La3N2Se (space group P-3m1)
functional: r²SCAN
number of electrons in occupied 4p states per Se atom: 4.5
centre of gravity of the occupied Se 4p states with respect to the Fermi energy: -3.65 eV

RbCuZrTe3 (space group P21/m)
functional: r2SCAN+rVV10
number of electrons in occupied 4p states per Rb atom: 6.0
Rb 4p-band center vs. VBM (occupied states): -11.96 eV
number of electrons in occupied 3d states per Cu atom: 9.8
Cu 3d-band center vs. VBM (occupied states): -2.69 eV
number of electrons in occupied 4d states per Zr atom: 2.8
number of electrons in occupied 5s states per Te atom: 1.8